{"formula": "hydroxylated hexagonal La₂O₃(0001) surface at a coverage of 10.0 OH nm⁻²", "case": "surface O atom (bonded to H and 2 La, and to Ta of the adsorbate; donating an H bond to O; 0.1 Å below the adsorbate-free surface's top heavy atom) beside the adsorbed product of the step O-H* + O-Ta(NMe2)4* → (O)2Ta(NMe2)3* + HNMe2 (earlier: Ta(NMe2)5 binds at O-H and loses NMe2 as HNMe2), adsorbate coverage of 0.83 per nm²", "xc": "r²SCAN on r²SCAN+rVV10 geometries", "remark": "one of several forms of this termination; the surface is metastable, as it has a lower form; the product may have lower forms", "ground-state Bader charge of O [e]": -1.34}
{"formula": "Si₀.₅Ge₀.₅(100) with all dimers as OH–Si–Ge–H, alternating in orientation along the row", "case": "surface O atom (bonded to Si, and to Hf of the adsorbate; level with the adsorbate-free surface's top heavy atom) beside reacted Hf(NMe2)4 (turned into C8H25HfN4 (with H from the slab, on O)), adsorbate coverage of 0.82 per nm²", "xc": "r²SCAN on r²SCAN+rVV10 geometries", "remark": "one random arrangement of the alloy; other products may be lower", "ground-state Bader charge of O [e]": -1.49, "O Bader charge (core-hole state, incl. hole charge) [e]": -0.88}
{"formula": "monoclinic HfO2", "sg": "P21/c", "case": "C on O's site next to Mg on Hf's site, charge -2, on the O site with 3 Hf at 2.04 to 2.14 Å", "xc": "r2SCAN", "O Bader charge (one atom, 2.1 Å from the defect center) [e]": -1.40, "Hf Bader charge (one atom, 2.2 Å from the defect center) [e]": 2.52, "O Bader charge (one atom, 2.2 Å from the defect center) [e]": -1.34, "Hf Bader charge (one atom, 2.3 Å from the defect center) [e]": 2.46, "O Bader charge (one atom, 2.5 Å from the defect center) [e]": -1.35, "O Bader charge (one atom, 2.7 Å from the defect center) [e]": -1.35}
{"formula": "HfZrO4", "sg": "Pc", "case": "Al on Hf's site next to La on Hf's site, polar orthorhombic phase, Hf and Zr in alternate (001) planes, charge -2", "xc": "r2SCAN", "O Bader charge (one atom, 1.2 Å from the defect center) [e]": -1.43, "O Bader charge (one atom, 1.8 Å from the defect center) [e]": -1.45, "O Bader charge (one atom, 2.3 Å from the defect center) [e]": -1.44, "O Bader charge (one atom, 2.7 Å from the defect center) [e]": -1.33, "O Bader charge (one atom, 2.8 Å from the defect center) [e]": -1.31, "avg. Bader charge (2 O sites, 2.9 Å from defect center) [e]": -1.36}
{"formula": "corundum (alumina)", "case": "iridium interstitial defect, charge state +1", "xc": "r2SCAN", "avg. Bader charge (2 O sites, 2.0 Å from defect center) [e]": -1.48, "avg. Bader charge (2 O sites, 2.1 Å from defect center) [e]": -1.54, "Al Bader charge (one atom, 2.2 Å from the defect center) [e]": 2.43, "O Bader charge (one atom, 2.3 Å from the defect center) [e]": -1.61, "Al Bader charge (one atom, 2.4 Å from the defect center) [e]": 2.49, "O Bader charge (one atom, 2.5 Å from the defect center) [e]": -1.67}
{"formula": "hydroxylated β-Ga₂O₃(010) at a terminal OH coverage of 5.8 nm⁻² and a bridging OH coverage of 5.8 nm⁻²", "case": "O atom (in C2F3O2; bonded to C, and to Ga of the surface; one of 2 alike) of the adsorbed product of the step OH* + CF3COOH → O2CCF3* + H2O, adsorbate coverage of 0.73 per nm²", "xc": "r²SCAN on r²SCAN+rVV10 geometries", "remark": "the product may have lower forms", "ground-state Bader charge of O [e]": -1.18, "O Bader charge (core-hole state, incl. hole charge) [e]": -0.69, "Bader electrons gained by the adsorbate upon core-hole creation (overestimates the charge transfer)": 0.17, "spread of the O 1s initial-state shifts across like atoms (highest minus lowest) [eV]": 0.13}
{"formula": "hydroxylated monoclinic ZrO2(-111), with 4.5 bridging OH per nm²", "case": "surface O atom (bonded to 3 Zr, and to Ti of the adsorbate; 0.7 Å below the adsorbate-free surface's top heavy atom) beside intact adsorbed TiCl4, coverage 0.75 per nm²", "xc": "r²SCAN on r²SCAN+rVV10 geometries", "remark": "a bond of the surface opens", "ground-state Bader charge of O [e]": -1.30, "O Bader charge (core-hole state, incl. hole charge) [e]": -0.83}
{"formula": "hydroxylated (111) surface of bixbyite-type Y₂O₃ with a bridging OH coverage of 3.1 nm⁻²", "case": "surface O atom (bonded to 3 Y, and to Zn of the adsorbate; 0.2 Å below the adsorbate-free surface's top heavy atom) beside the adsorbed product of the step O-H* + ZnEt2 → O-ZnEt* + C2H6, adsorbate coverage of 0.52 per nm²", "xc": "r²SCAN on r²SCAN+rVV10 geometries", "remark": "the product may have lower forms", "ground-state Bader charge of O [e]": -1.39, "O Bader charge (core-hole state, incl. hole charge) [e]": -0.84}
{"formula": "α-cristobalite SiO2(101) with 4.9 single silanols per nm²", "case": "surface O atom (bonded to H and Si, and to Hf of the adsorbate; level with the adsorbate-free surface's top heavy atom) beside the adsorbed product of the step O-Hf(NEtMe)3* + AcOH → O-Hf(NEtMe)2(OAc)* + HNEtMe (earlier: Hf(NEtMe)4 binds at O-H and loses NEtMe as HNEtMe), coverage 0.61 per nm²", "xc": "r²SCAN on r²SCAN+rVV10 geometries", "remark": "the product may have lower forms", "ground-state Bader charge of O [e]": -1.48, "O Bader charge (core-hole state, incl. hole charge) [e]": -1.05}
{"formula": "fluorinated wurtzite ZnO(101̄0) with 11.9 F per nm²", "case": "surface O atom (bonded to 2 Zn, and to Hf of the adsorbate; 1.7 Å below the adsorbate-free surface's top heavy atom) beside intact adsorbed HfCl4, adsorbate coverage of 0.75 per nm²", "xc": "r²SCAN on r²SCAN+rVV10 geometries", "remark": "the surface is metastable, as it has a lower form; at best metastable, as a reacted form is lower; a bond of the surface opens", "ground-state Bader charge of O [e]": -1.27, "O Bader charge (core-hole state, incl. hole charge) [e]": -0.80}
{"formula": "clean GaN(101̄0) slab", "case": "O atom (in HO2; bonded to H and O, and to Ga of the surface; donating an H bond to N) of reacted H2O2 (split into HO2 (on Ga) and H (on N)), adsorbate coverage of 1.01 per nm²", "xc": "r²SCAN on r²SCAN+rVV10 geometries", "remark": "other products may be lower", "ground-state Bader charge of O [e]": -0.75}
{"formula": "OH- and H-passivated Si(100)-2×1 (one of each per dimer, OH lining one side of the row and H the other)", "case": "O atom (in a molecule with no bond to the surface; bonded to C; accepting 2 H bonds from O) of intact adsorbed benzaldehyde, adsorbate coverage of 0.85 per nm²", "xc": "r²SCAN on r²SCAN+rVV10 geometries", "remark": "the surface is metastable, as it has a lower form; at best metastable, as a reacted form is lower", "ground-state Bader charge of O [e]": -1.18}